Computed values

loss of one H atom from adsorbed NH3 to the Mo(110) surface, leaving NH2* and H*, at a NH precoverage of 7.1 per nm², periodic surface cell of 1.12 square nanometres by rev-vdW-DF2 (remark: this method missed its lab check on clean surfaces' barriers; the layer has a lower arrangement that the search missed; counts from the reactant's rearranged layer; the search may have missed a lower arrangement of the layer; any barrier to entering the layer is left out) => transition-state energy relative to the gas-phase reactant -0.09 eV
reaction Ru(C6H6)(tmm)* → Ru(tmm)* + C6H6* on Ru(0001), tmm: trimethylenemethane by RPBE//rev-vdW-DF2 (remark: the path may rise further; only an estimate, as no saddle converged) => transition-state energy relative to the gas-phase reactant 1.37 eV